According to HSE, Cr on Al's site in wurtzite AlN [P63mc] (charge -2, spin 5/2, about C3v symmetry, nucleus: Al with 4 N at 1.81 to 1.92 Å, 3.09 Å from the atom with the most spin, mean of 6 alike) (remark: the isotropic part lacks core polarization) has a smallest-magnitude principal value of the ²⁷Al hyperfine tensor of 1.06 MHz, an aluminum-27 A-tensor principal value ranked second by magnitude of 1.55 MHz and an aluminum-27 A-tensor principal value with the largest magnitude of 3.01 MHz. At the HSE level, a F–Zr defect pair (F_O–Zr_Al) in α-Al2O3 (charge +1, spin 1/2, about C1 symmetry, nucleus: Al with 6 O at 1.84 to 2.00 Å, 3.56 Å from the atom with the most spin) (remark: the isotropic part lacks core polarization) shows a smallest-magnitude principal value of the ²⁷Al hyperfine tensor of 17.6 MHz, an aluminum-27 A-tensor principal value ranked second by magnitude of 17.8 MHz and an aluminum-27 A-tensor principal value with the largest magnitude of 21.2 MHz.